Computed values

At the DFT-r2SCAN level, GaAl2N3 (P4/nmm, no. 129) (-2.4% (110) biaxial strain) shows a strain normal to the (110) plane of 2.200 %.

According to DFT-r2SCAN, ordered Hf0.5Zr2.5Rh2Cu (I4mm, no. 107) (+4.5% (110) biaxial strain) has a strain normal to the (110) plane of -6.577 %.

At the DFT-r2SCAN level, Sr2SSe (P4/mmm) (-2.25% biaxial strain in the (110) plane) shows a strain normal to the (110) plane of 0.701 %.

According to DFT-r2SCAN, rutile GeO2 (P42/mnm, no. 136) (-1% (110) biaxial strain) has a strain normal to the (110) plane of 0.344 %.

According to DFT-r2SCAN, La2PdZnAs2O2 (P-4m2, no. 115) (+2.4% (110) biaxial strain) has a strain normal to the (110) plane of -1.886 %.

According to DFT-r2SCAN, Sc3ZnAl2 (P4/mmm, no. 123) (-1.5% (110) biaxial strain) has a strain normal to the (110) plane of 0.622 %.

According to DFT-r2SCAN, rutile SnO2 (+1.2% (110) biaxial strain) has a strain normal to the (110) plane of -0.454 %.

According to DFT-r2SCAN, LaCu2Zn2 (I4/mmm) (+3% biaxial strain in the (110) plane) has a strain normal to the (110) plane of -4.739 %.

According to DFT-r2SCAN, B2NP (P-4m2) (+3% biaxial strain in the (110) plane) has a strain normal to the (110) plane of -1.265 %.

At the DFT-r2SCAN level, LaAg2Al2 (I4/mmm, no. 139) (-0.75% (110) biaxial strain) shows a strain normal to the (110) plane of 0.834 %.

At the DFT-PBEsol level, Sc3CoIn2 (P4/mmm, no. 123) (+2.4% (110) biaxial strain) shows a strain normal to the (110) plane of -1.897 %.

According to DFT-r2SCAN, Hf3Si2 (P4/mbm) (-2% biaxial strain in the (110) plane) has a strain normal to the (110) plane of 1.392 %.

According to DFT-r2SCAN, chalcopyrite MgSiAs2 (-3% (110) biaxial strain) has a strain normal to the (110) plane of 2.738 %.

According to DFT-r2SCAN, CaPtN (P42/mmc, no. 131) (+3% (110) biaxial strain) has a strain normal to the (110) plane of -2.876 %.

According to DFT-r2SCAN, chalcopyrite AgAlS2 (+2.4% (110) biaxial strain) has a strain normal to the (110) plane of -2.207 %.

At the DFT-r2SCAN level, VSb2 (I4/mcm) (-2% biaxial strain in the (110) plane) shows a strain normal to the (110) plane of 1.099 %.

At the DFT-r2SCAN level, Ge2Si (I41/amd, no. 141) (+1% (110) biaxial strain) shows a strain normal to the (110) plane of -0.698 %.

According to DFT-r2SCAN, Ba3In2O6 (I4/mmm, no. 139) (+2% (110) biaxial strain) has a strain normal to the (110) plane of -1.161 %.

According to DFT-r2SCAN, WPtCu (P4/nmm, no. 129) (+2% (110) biaxial strain) has a strain normal to the (110) plane of -2.445 %.

At the DFT-r2SCAN level, ZrWCoSi2 (I-4m2, no. 119) (-1.5% (110) biaxial strain) shows a strain normal to the (110) plane of 1.096 %.

At the DFT-PBEsol level, LaNiPdAs2 (I-4m2, no. 119) (+0.5% (110) biaxial strain) shows a strain normal to the (110) plane of -0.539 %.

At the DFT-r2SCAN level, AgIr7 (P4/mmm, no. 123) (-1% (110) biaxial strain) shows a strain normal to the (110) plane of 0.807 %.

According to DFT-r2SCAN, Zr3Sc3Ru2Pd4 (I4/mmm) (+1.6% biaxial strain in the (110) plane) has a strain normal to the (110) plane of -1.357 %.

According to DFT-r2SCAN, Sr2AlO3H (I4mm) (+3% biaxial strain in the (110) plane) has a strain normal to the (110) plane of -0.808 %.